First-principles data

SrMnFeC2 (I-4m2) was studied in r2SCAN, where its ħω_p equals 1.99 eV, its rms electron group velocity at EF equals 3.15 ×10⁵ m/s, its ρ·λ equals 42.4 ×10⁻¹⁶ Ω m², its minimum unscreened plasma frequency equals 1.30 eV, its maximum plasma frequency equals 2.26 eV and its product of bulk resistivity and mean free path (ρ0λ) along the optimal axis equals 33.6 ×10⁻¹⁶ Ω m². the Cr-Rh-Pt compound CrRh5Pt2 (I4/mmm) was studied in r2SCAN, where its ħω_p equals 6.68 eV, its rms electron group velocity at EF equals 5.07 ×10⁵ m/s, its ρ·λ equals 6.00 ×10⁻¹⁶ Ω m², its minimum unscreened plasma frequency equals 6.03 eV, its maximum plasma frequency equals 6.98 eV and its product of bulk resistivity and mean free path (ρ0λ) along the optimal axis equals 5.61 ×10⁻¹⁶ Ω m². Within r2SCAN, Tb4Ir7Ge6 (terbium iridium germanide) (Im-3m) is found to have a ħω_p of 2.48 eV, an rms electron group velocity at EF of 3.67 ×10⁵ m/s and a ρ·λ of 32.1 ×10⁻¹⁶ Ω m². ZrTiSb2 (P21) was studied in r2SCAN, where its ħω_p equals 3.49 eV, its rms electron group velocity at EF equals 4.49 ×10⁵ m/s, its ρ·λ equals 18.8 ×10⁻¹⁶ Ω m², its minimum unscreened plasma frequency equals 3.45 eV, its maximum plasma frequency equals 3.53 eV and its product of bulk resistivity and mean free path (ρ0λ) along the optimal axis equals 18.2 ×10⁻¹⁶ Ω m². Within r2SCAN, the Sc-Mg-Ir compound ScMgIr2 (P4/mmm) is found to have a ħω_p of 6.80 eV, an rms electron group velocity at EF of 9.39 ×10⁵ m/s, a ρ·λ of 10.3 ×10⁻¹⁶ Ω m², a minimum unscreened plasma frequency of 6.60 eV, a maximum plasma frequency of 7.20 eV and a product of bulk resistivity and mean free path (ρ0λ) along the optimal axis of 8.85 ×10⁻¹⁶ Ω m². Within r2SCAN, LaYCo2Ga2 (P-3m1) is found to have a ħω_p of 2.64 eV, an rms electron group velocity at EF of 2.48 ×10⁵ m/s, a ρ·λ of 19.3 ×10⁻¹⁶ Ω m², a minimum unscreened plasma frequency of 2.27 eV, a maximum plasma frequency of 2.80 eV and a product of bulk resistivity and mean free path (ρ0λ) along the optimal axis of 17.7 ×10⁻¹⁶ Ω m². Sr2MgAg3Ge4 (strontium magnesium silver germanide) (P-4m2) was studied in r2SCAN, where its ħω_p equals 4.35 eV, its rms electron group velocity at EF equals 6.61 ×10⁵ m/s, its ρ·λ equals 17.9 ×10⁻¹⁶ Ω m², its minimum unscreened plasma frequency equals 3.11 eV, its maximum plasma frequency equals 4.86 eV and its product of bulk resistivity and mean free path (ρ0λ) along the optimal axis equals 14.4 ×10⁻¹⁶ Ω m². Within r2SCAN, BiPdSe (bismuth palladium selenide) (P3m1) is found to have a ħω_p of 5.44 eV, an rms electron group velocity at EF of 8.03 ×10⁵ m/s, a ρ·λ of 14.2 ×10⁻¹⁶ Ω m², a minimum unscreened plasma frequency of 4.59 eV, a maximum plasma frequency of 5.81 eV and a product of bulk resistivity and mean free path (ρ0λ) along the optimal axis of 12.5 ×10⁻¹⁶ Ω m². Sc11Pt4Au9 (Cmmm) was studied in r2SCAN, where its ħω_p equals 4.01 eV, its rms electron group velocity at EF equals 4.33 ×10⁵ m/s, its ρ·λ equals 14.3 ×10⁻¹⁶ Ω m², its minimum unscreened plasma frequency equals 3.34 eV, its maximum plasma frequency equals 4.92 eV and its product of bulk resistivity and mean free path (ρ0λ) along the optimal axis equals 10.3 ×10⁻¹⁶ Ω m². the La-Cu-Zn compound La4CuZn3 (P4/mmm) was studied in r2SCAN, where its ħω_p equals 4.03 eV, its rms electron group velocity at EF equals 4.16 ×10⁵ m/s, its ρ·λ equals 15.9 ×10⁻¹⁶ Ω m², its minimum unscreened plasma frequency equals 3.16 eV, its maximum plasma frequency equals 4.40 eV and its product of bulk resistivity and mean free path (ρ0λ) along the optimal axis equals 13.5 ×10⁻¹⁶ Ω m². SmRu4B4 (samarium ruthenium boride) (I4_1/acd) was studied in r2SCAN, where its ħω_p equals 2.31 eV, its rms electron group velocity at EF equals 1.69 ×10⁵ m/s, its ρ·λ equals 16.8 ×10⁻¹⁶ Ω m², its minimum unscreened plasma frequency equals 1.75 eV, its maximum plasma frequency equals 2.54 eV and its product of bulk resistivity and mean free path (ρ0λ) along the optimal axis equals 14.0 ×10⁻¹⁶ Ω m². La2Au3Ge (lanthanum gold germanide) (Fmmm) was studied in r2SCAN, where its ħω_p equals 2.91 eV, its rms electron group velocity at EF equals 3.71 ×10⁵ m/s, its ρ·λ equals 25.5 ×10⁻¹⁶ Ω m², its minimum unscreened plasma frequency equals 2.49 eV, its maximum plasma frequency equals 3.14 eV and its product of bulk resistivity and mean free path (ρ0λ) along the optimal axis equals 24.0 ×10⁻¹⁶ Ω m². Within r2SCAN, the Sr-Ca-Au-Zn compound SrCaAuZn (Amm2) is found to have a ħω_p of 4.04 eV, an rms electron group velocity at EF of 5.46 ×10⁵ m/s, a ρ·λ of 18.6 ×10⁻¹⁶ Ω m², a minimum unscreened plasma frequency of 3.07 eV, a maximum plasma frequency of 4.86 eV and a product of bulk resistivity and mean free path (ρ0λ) along the optimal axis of 14.0 ×10⁻¹⁶ Ω m². the Mg-Au-Ga compound Mg2AuGa (P2_1/m) was studied in r2SCAN, where its ħω_p equals 6.41 eV, its rms electron group velocity at EF equals 9.45 ×10⁵ m/s, its ρ·λ equals 12.0 ×10⁻¹⁶ Ω m², its minimum unscreened plasma frequency equals 5.08 eV, its maximum plasma frequency equals 7.30 eV and its product of bulk resistivity and mean free path (ρ0λ) along the optimal axis equals 9.50 ×10⁻¹⁶ Ω m². Pt9Al2Sb (platinum aluminum antimonide) (P4/mmm) was studied in r2SCAN, where its ħω_p equals 2.39 eV, its rms electron group velocity at EF equals 2.75 ×10⁵ m/s, its ρ·λ equals 25.7 ×10⁻¹⁶ Ω m², its minimum unscreened plasma frequency equals 2.03 eV, its maximum plasma frequency equals 2.56 eV and its product of bulk resistivity and mean free path (ρ0λ) along the optimal axis equals 23.5 ×10⁻¹⁶ Ω m². Within r2SCAN, Sc8PSe4S3 (R-3m) is found to have a ħω_p of 3.54 eV, an rms electron group velocity at EF of 4.43 ×10⁵ m/s, a ρ·λ of 19.1 ×10⁻¹⁶ Ω m², a minimum unscreened plasma frequency of 2.75 eV, a maximum plasma frequency of 3.87 eV and a product of bulk resistivity and mean free path (ρ0λ) along the optimal axis of 16.2 ×10⁻¹⁶ Ω m². the Pd-Pt-Cu compound Pd4Pt2Cu3 (C2/m) was studied in r2SCAN, where its ħω_p equals 4.72 eV, its rms electron group velocity at EF equals 3.14 ×10⁵ m/s, its ρ·λ equals 8.97 ×10⁻¹⁶ Ω m², its minimum unscreened plasma frequency equals 3.73 eV, its maximum plasma frequency equals 5.94 eV and its product of bulk resistivity and mean free path (ρ0λ) along the optimal axis equals 5.67 ×10⁻¹⁶ Ω m². Sr2Au3ZnSb4 (strontium gold zinc antimonide) (P-4m2) was studied in r2SCAN+rVV10, where its ħω_p equals 4.36 eV, its rms electron group velocity at EF equals 9.33 ×10⁵ m/s, its ρ·λ equals 26.4 ×10⁻¹⁶ Ω m², its minimum unscreened plasma frequency equals 1.21 eV, its maximum plasma frequency equals 5.27 eV and its product of bulk resistivity and mean free path (ρ0λ) along the optimal axis equals 18.3 ×10⁻¹⁶ Ω m². Within r2SCAN, the Ti-Ir-Zn compound Ti11Ir4Zn9 (Cmmm) is found to have a ħω_p of 1.88 eV, an rms electron group velocity at EF of 2.21 ×10⁵ m/s, a ρ·λ of 33.7 ×10⁻¹⁶ Ω m², a minimum unscreened plasma frequency of 1.26 eV, a maximum plasma frequency of 2.36 eV and a product of bulk resistivity and mean free path (ρ0λ) along the optimal axis of 23.0 ×10⁻¹⁶ Ω m². Hf6Zr3N (hafnium zirconium nitride) (Cmc2_1) was studied in r2SCAN, where its ħω_p equals 2.64 eV, its rms electron group velocity at EF equals 3.00 ×10⁵ m/s, its ρ·λ equals 22.3 ×10⁻¹⁶ Ω m², its minimum unscreened plasma frequency equals 2.25 eV, its maximum plasma frequency equals 3.19 eV and its product of bulk resistivity and mean free path (ρ0λ) along the optimal axis equals 15.5 ×10⁻¹⁶ Ω m². the Ba-Rh-Pt-Au compound Ba6Rh2PtAu (R3) was studied in r2SCAN, where its ħω_p equals 2.29 eV, its rms electron group velocity at EF equals 3.41 ×10⁵ m/s, its ρ·λ equals 33.1 ×10⁻¹⁶ Ω m², its minimum unscreened plasma frequency equals 2.03 eV, its maximum plasma frequency equals 2.75 eV and its product of bulk resistivity and mean free path (ρ0λ) along the optimal axis equals 23.5 ×10⁻¹⁶ Ω m². Within r2SCAN, YScMg2Pd4 (R-3m) is found to have a ħω_p of 5.92 eV, an rms electron group velocity at EF of 6.86 ×10⁵ m/s, a ρ·λ of 9.92 ×10⁻¹⁶ Ω m², a minimum unscreened plasma frequency of 5.66 eV, a maximum plasma frequency of 6.05 eV and a product of bulk resistivity and mean free path (ρ0λ) along the optimal axis of 9.52 ×10⁻¹⁶ Ω m². Within r2SCAN, Nb8Ru (I4/mmm) is found to have a ħω_p of 6.12 eV, an rms electron group velocity at EF of 5.17 ×10⁵ m/s, a ρ·λ of 7.51 ×10⁻¹⁶ Ω m², a minimum unscreened plasma frequency of 5.51 eV, a maximum plasma frequency of 7.19 eV and a product of bulk resistivity and mean free path (ρ0λ) along the optimal axis of 5.38 ×10⁻¹⁶ Ω m². Within r2SCAN, TaNbSi2As2 (P4mm) is found to have a ħω_p of 2.40 eV, an rms electron group velocity at EF of 4.11 ×10⁵ m/s, a ρ·λ of 38.5 ×10⁻¹⁶ Ω m², a minimum unscreened plasma frequency of 2.36 eV, a maximum plasma frequency of 2.48 eV and a product of bulk resistivity and mean free path (ρ0λ) along the optimal axis of 38.4 ×10⁻¹⁶ Ω m².